Ag3Zn12Ga in P4/mmm was studied in DFT (r2SCAN), where its D(EF) equals 0.30 per eV per atom.
Within DFT (r2SCAN), Ca2Ir2B in Immm is found to have a D(EF) of 0.26 per eV per atom.
CaAgAl in P-6m2 was studied in DFT (r2SCAN), where its D(EF) equals 0.50 per eV per atom.
Within DFT (r2SCAN), Gd2YMg3Rh2Cu in Amm2 is found to have a D(EF) of 0.62 per eV per atom.
Within r2SCAN+rVV10, La4ON2 in R-3m is found to have a D(EF) of 0.37 per eV per atom.
MnRhPdSn in I-4m2 was studied in DFT (r2SCAN), where its D(EF) equals 0.36 per eV per atom.
Within DFT (r2SCAN), LaCo2Ru in R-3m is found to have a D(EF) of 0.78 per eV per atom.
NiAgZn2 in P4/mmm was studied in DFT (r2SCAN), where its D(EF) equals 0.33 per eV per atom.